| Crystal | Case | Theory | Remark | log10 of the net rate per site in s⁻¹ at 150 °C, ignoring competing reactions | log10 of the net rate per site in s⁻¹ at 250 °C, ignoring competing reactions | log10 of the net rate per site in s⁻¹ at 350 °C, ignoring competing reactions |
|---|---|---|---|---|---|---|
| amorphous HfO2 with 6.7 OH per nm² | reaction O-H* + Y(MeCp)3 → O-Y(MeCp)2* + MeCpH (Y(MeCp)3 = tris(methylcyclopentadienyl)yttrium) at a full inhibitor layer of aniline (bound by aniline + OH* → C6H6N* + H2O; 4.2 per nm²), less one molecule per cell,, 1.19 nm² cell, gas at 10 Pa | transition-state theory on optB88-vdW//r²SCAN+rVV10 | not checked against measurements; a surface atom is drawn up, over an unknown barrier; an unconfirmed saddle; one patch of a glass that a learned potential made; with estimated vibrations | -14.8 | -12.6 | -11.1 |
| OH-terminated amorphous SiO2 (4.1 OH nm⁻²) | reaction O-[C6H15Si]* + HfCl4 → O-HfCl3* + [C6H15Si]Cl at a full inhibitor layer of (tert-butyl)(dimethylamino)dimethylsilane (bound by SiMe2(tBu)(NMe2) + H* → SiC6H15* + C2H7N; 2.1 per nm²), 1.45 nm² slab cell, gas phase at 10 Pa | transition-state theory on r²SCAN+rVV10 | not checked against measurements; one patch of a glass that a learned potential made; the slab has a lower form; with estimated vibrations | -20.1 | -16.4 | -13.9 |
| TiN (100), bare | reaction [I]* + Ru(EtCp)2 → EtCp* + [I]Ru(EtCp)* (Ru(EtCp)2 = bis(ethylcyclopentadienyl)ruthenium) at a full inhibitor layer of iodoethane (bound by EtI → C2H5* + I*; 1.7 per nm²), less one molecule per cell,, 1.78 nm² slab cell, gas phase at 10 Pa | transition-state theory on r²SCAN+rVV10 | not checked against measurements; the product can fall back, so it assumes a further step that takes 1 s; with estimated vibrations | -12.9 | -10.9 | -11.2 |
| clean Ru(0001) surface | reaction Cu(hfac)2 → Cu(hfac)* + hfac* (Cu(hfac)2 = bis(hexafluoroacetylacetonato)copper) at a full inhibitor layer of aniline (bound by aniline → C6H6N* + ½ H2; 1.9 per nm²), less one molecule per cell,, 1.57 nm² slab cell, gas phase at 10 Pa | transition-state theory on optB88-vdW//r²SCAN+rVV10 | not checked against measurements; from a constrained structure, not a true saddle; with estimated vibrations | 4.1 | 3.9 | 3.7 |
| clean W(110) surface | reaction Hf(NO3)4 → HfN4O12* (with its ring open) at a full inhibitor layer of aniline (bound by aniline → C6H6N* + ½ H2; 2.7 per nm²), less one molecule per cell,, 1.48 nm² slab cell, gas phase at 10 Pa | transition-state theory on rev-vdW-DF2//r²SCAN+rVV10 | not checked against measurements; an upper limit; other bonds change too; with estimated vibrations | 4.1 | 4.0 | 4.0 |
| bare Cu(111) | reaction [C4H7O2]* + Ru(tmm)(CO)3 → [C4H7O2]Ru(tmm)(CO)2* + CO (Ru(tmm)(CO)3 = tricarbonyl(trimethylenemethane)ruthenium) at a full inhibitor layer of butanoic acid (bound by nPrCOOH → C4H7O2* + ½ H2; 6.1 per nm²), less one molecule per cell,, 1.48 nm² cell, gas at 10 Pa | transition-state theory on rev-vdW-DF2//r²SCAN+rVV10 | not checked against measurements; an unconfirmed saddle; the separated products may be too high; with estimated vibrations | -27.2 | -22.2 | -18.8 |